Calculated properties

[r2SCAN meta-GGA] Ga5Cu3Ca2 (P-4m2): d_NN(Cu–Ga) = 2.36 Å, shortest Cu–Cu bond length = 2.40 Å, shortest Ga–Ga bond length = 2.63 Å, d_NN(Ca–Cu) = 3.19 Å
[r2SCAN meta-GGA] Hf5Fe6Al (Immm): d_NN(Hf–Fe) = 2.59 Å, d_NN(Fe–Al) = 2.67 Å
[r2SCAN meta-GGA] FeMnZrHf (F-43m): d_NN(Hf–Mn) = 2.83 Å, d_NN(Zr–Fe) = 2.83 Å, d_NN(Zr–Mn) = 2.83 Å
[r2SCAN meta-GGA] CeLi2SbSe4 (I-4m2): d_NN(Li–Se) = 2.86 Å, d_NN(Sb–Se) = 2.87 Å, d_NN(Ce–Se) = 2.90 Å
[r2SCAN meta-GGA] AlHgKF6 (P-31c): d_NN(Al–F) = 1.82 Å, d_NN(Hg–F) = 2.31 Å, d_NN(K–F) = 2.66 Å
[r2SCAN meta-GGA] Ca4K2Si8O21 (P-1): d_NN(Si–O) = 1.57 Å, d_NN(Ca–O) = 2.24 Å, d_NN(K–O) = 2.61 Å
[r2SCAN meta-GGA] Pt5IrNi4 (P4/mmm): d_NN(Ni–Pt) = 2.62 Å, shortest Ir–Ir bond length = 2.72 Å
[r2SCAN+U+rVV10] CuAgCl4 (C2/c): d_NN(Cu–Cl) = 2.26 Å, d_NN(Ag–Cl) = 2.43 Å
[r2SCAN+rVV10] Rb2Pt3CmS6 (Fmmm): d_NN(Pt–S) = 2.33 Å, nearest-neighbour distance d(Cm–S) = 2.77 Å, d_NN(Rb–S) = 3.27 Å
[r2SCAN meta-GGA] Y2ScPt2 (P4/mbm): d_NN(Sc–Pt) = 2.86 Å, d_NN(Y–Pt) = 2.89 Å
[r2SCAN meta-GGA] ordered Mg0.7Zn0.3 (C2/m): d_NN(Mg–Zn) = 2.73 Å
[r2SCAN+rVV10] Ag2Tl2Se3S (C2): d_NN(Ag–S) = 2.48 Å, d_NN(Tl–S) = 2.59 Å, d_NN(Ag–Se) = 2.60 Å
[r2SCAN+rVV10] U2YRb3Se6 (C2/m): d_NN(Y–Se) = 2.90 Å, d_NN(U–Se) = 2.97 Å, d_NN(Rb–Se) = 3.41 Å
[r2SCAN+rVV10] NH4MgBr3 (P63): d_NN(N–H) = 1.02 Å, d_NN(H–Br) = 2.41 Å, d_NN(Mg–Br) = 2.66 Å
[r2SCAN meta-GGA] UCe2As2N2 (C2/m): d_NN(U–N) = 1.94 Å, d_NN(Ce–N) = 2.48 Å, d_NN(U–As) = 2.87 Å
[r2SCAN meta-GGA] ordered NiSb1.5As0.5 (Pm): d_NN(Ni–As) = 2.40 Å, d_NN(Ni–Sb) = 2.50 Å